Computed values

According to harmonic transition-state theory on r²SCAN+rVV10//rev-vdW-DF2, the formation of Ru(CH3C(CH2)CH3)F4* and H* from Ru(CH3CH(CH2)CH3)F4* on the Al-terminated (100) facet of RuAl (remark: the same calculation in rev-vdW-DF2 missed its lab check on barriers) has a log₁₀ of the forward rate constant kf (s⁻¹) at 200 °C of -8.3, a log₁₀ of the forward rate constant kf (s⁻¹) at 300 °C of -4.6, a log₁₀ of the forward rate constant kf (s⁻¹) at 400 °C of -2.0 and a log10 of the backward rate constant in site⁻¹ s⁻¹ at 300 °C and unit coverages of -7.5.

At the ωB97X-D3(BJ) level, gaseous ZnH(SiMe3)⁺ (doublet, cation of: hydrido(trimethylsilyl)zinc) shows an energy of zero-point vibrations of 3.168 eV.

According to RPBE//r²SCAN+rVV10, the reaction Hf* + WF6(g) → [1 W in Hf's place, with 2 F adsorbed]* + HfF4(g) at a top Hf atom (originally bonded to 6 O) on adsorbate-free m-HfO2(-111) (simulation cell with a 1.31 nm² cross-section parallel to the surface) (remark: not checked against measurements) has a calculated reaction energy of the conversion reaction of -1.54 eV.

According to DFT (r2SCAN), the C-O pair (interstitial C and interstitial O) in CuAl2 in I4/mcm (θ phase structure, 96-site supercell, 3.50 Å apart, sharing 1 host neighbour, C beside 5 Al, O beside 4 Al) (remark: not checked against measurements) has an Eb (positive if bound) of 0.120 eV.

At the B2GP-PLYP-D3(BJ)//ωB97X-D3(BJ) level, the gas-phase dissociative ionization e⁻ + TiCl2(OMe)2 → TiCl(OMe)2⁺ + Cl + 2 e⁻ (remark: not checked against measurements) shows a thermochemical threshold at 0 K of 11.42 eV.

At the rev-vdW-DF2//r²SCAN+rVV10 level, the reaction [C4H8O]H* + MoO2Cl2 → [C4H8O]MoO2Cl* + HCl at a full inhibitor layer of butanal (bound by butanal + H* → C4H9O*; 3.0 per nm²) on hydroxylated m-ZrO2(-111), bridging OH coverage 4.5 nm⁻² (cell footprint 1.33 nm²) (remark: not checked against measurements) shows an energy of the transition state with respect to the separated reactants of -0.81 eV, an energy barrier with respect to the adsorbed state of 0.26 eV, a reaction energy to the adsorbed products, relative to the separated reactants of -1.40 eV and a reaction energy from the separated reactants to the separated products of -1.07 eV.

At the PBEsol ΔSCF on r²SCAN+rVV10 geometries level, an O atom (in ClMoO2; bonded to Mo; accepting an H bond from O; one of 2 alike) of the adsorbed product of the step O-H* + MoO2Cl2 → O-MoO2Cl* + HCl on Si0.5Ge0.5(100) slab with one Si-bound OH and one Ge-bound H per dimer, alternating between the two sides of the row (at a coverage of 0.82/nm²) (remark: its lab check passed, but had no case like this; one random arrangement of the alloy; the product may have lower forms; less sure, as electrons probably drifted into a level that the hole pulls down) shows an O 1s binding energy (referenced to the vacuum level of the adsorbate-free surface, calibrated to one measured line) of 535.59 eV.

According to HSE06 on r²SCAN geometries, an O atom (bonded to 1 In, 1 Ga and 1 Zn at 1.83 to 2.06 Å) in amorphous oxide with a metal composition of In:Ga:Zn = 1:1:4 (melt-quench model no. 3, without defects) (remark: such values missed their lab check; a learned potential made the glass) has a ¹⁷O NMR quadrupolar coupling parameter C_Q of -4.59 MHz.

At the ωB97M-V without VV10//ωB97X-D3(BJ) level, gaseous Ge(SH) (name: (sulfanyl)germanium) shows a permanent dipole moment (PDM) of 1.03 D.

According to r²SCAN+rVV10, polar orthorhombic (Pca21) HfO2 with N on 1.56% of the anion sites and F on 1.56% of the anion sites (stress-free Hf32O62NF cell, monodomain, 1 = long axis, 3 = polarization direction with fluorite as the nonpolar reference) (remark: not checked against measurements) has a d33 piezoelectric coefficient of -1.8 pm/V, a d31 piezoelectric coefficient of -2.5 pm/V, a d32 piezoelectric coefficient of -1.8 pm/V, a d15 piezoelectric coefficient of -2.4 pm/V, a d24 piezoelectric coefficient of 6.3 pm/V and a thin-film piezoelectric coefficient d33,f along c, substrate-clamped of -3.09 pm/V.

According to HSE06 ΔSCF, an O atom (bonded to 2 Si at 1.63 to 1.66 Å with an angle of 141°; 2.9 Å from the defect's centre; 0.7 Å into the Si from the interface) at interstitial H (charge 0; spin moment 1 μB; 0.1 Å into the Si from the interface) in a stack of SiO2 on Si(001) (model 2) (remark: atoms' shifts narrowly missed their lab check; one small model of the interface; the mean of any spin-split line) has a change in the same atom's O 1s binding energy on introducing the defect of 0.03 eV.

According to rev-vdW-DF2//r²SCAN+rVV10, the etch step PF3(g) → F (on 1 In and 1 Zn) + PF2 (on 1 O) (PF3 breaking its P-F bond) on adsorbate-free amorphous InGaZnO4 (computational cell spanning 1.16 nm² in the surface plane) (remark: not checked against measurements; one patch of a glass that a learned potential made) has a reaction barrier measured from the adsorbed initial state of 0.40 eV, an energy of the transition state with respect to the infinitely separated reactants of -0.16 eV, an Ea (reverse) of 1.04 eV and an effective barrier (largest energy rise from an earlier to a later state along the pathway) of 0.40 eV.